DFT results

Within HSE06 defect energies in mass-action equilibrium, (Mg, Ag)-codoped CuScO2 (10^20.7 and 10^20.5 cm⁻³, respectively) grown with copper share 0.5 and anion share 1 at 950 °C is found to have a base-10 logarithm of the equilibrium solubility in cm⁻³ of 19.93 and a thermodynamic supersaturation of 0.348 eV.